β-N4Si3 by DFT-HSE06 => lattice constant a 7.594 Å, lattice constant c 2.901 Å, density 3.216 g/cm³, mean distance to the nearest neighbour 1.729 Å, mean distance from Si to its 4 nearest neighbours 1.731 Å; vs observed: a = 7.607, c = 2.909 Å (β, hexagonal), density 3190 kg/m³, or 3.19 g/cm³ (β, theoretical pore-free density)
GeRh2SiZn4 in P-6m2, Pt_Rh center (next to 3 Ge and 8 Zn), 1-in-8 replacement by DFT-r2SCAN => lattice constant a 4.099 Å, lattice constant c 8.177 Å, mean distance from the doped site to its 11 nearest neighbours 2.683 Å, change in volume per atom 0.500 %
O5PPdSr in C2/c, Ir_Pd center, 1-in-4 replacement by DFT-r2SCAN => lattice constant a 6.393 Å, lattice constant b 10.69 Å, lattice constant c 6.871 Å, mean distance from the doped site to its 4 nearest neighbours 1.882 Å, change in volume per atom 3.066 %
IrAgCu6 in P4/mmm by DFT-r2SCAN => lattice constant a 3.697 Å, lattice constant c 7.367 Å
Cu3O8V2 in P-1, Ge_V center, 1-in-4 replacement by DFT-HSE06 => lattice constant a 5.060 Å, lattice constant b 5.614 Å, lattice constant c 6.503 Å, mean distance from the doped site to its 4 nearest neighbours 1.761 Å, change in volume per atom -3.005 %
InN2Sc3 in P63/mmc by DFT-r2SCAN => lattice constant a 3.236 Å, lattice constant c 20.04 Å
Co2Ta in Fd-3m by DFT-PBEsol => lattice constant a 6.643 Å; vs observed: a = 6.759 Å (MgCu2 type (C15), X-ray diffraction)
Ag6AlIn in R-3 by DFT-r2SCAN => lattice constant a 7.675 Å, lattice constant c 8.566 Å